DFT results

[r2SCAN + transition-state theory with a kT/h prefactor] O vacancy near the interface of SiO2 on the (0001) and (000-1) faces of 4H-SiC, 0.9 Å into the amorphous SiO2 from interface 1, the Si face, (0001), of 4H-SiC against SiO2, total charge 0, reaction: Si-Si + H2O → Si-OH + H-Si (remark: one path at one site in one model; the bonds that change differ from those named; an end point may not be fully relaxed; more than one step, with one saddle converged; not checked against measurements): log10 of the zero-point-energy-corrected forward reaction frequency in Hz (s⁻¹) at 125 °C = -9.5, log10 of the zero-point-energy-corrected forward reaction frequency in Hz (s⁻¹) at 400 °C = -0.1, decadic logarithm of the ZPVE-corrected rate constant of the reverse reaction in s⁻¹ at 125 °C = -13.4, decadic logarithm of the ZPVE-corrected rate constant of the reverse reaction in s⁻¹ at 400 °C = -2.4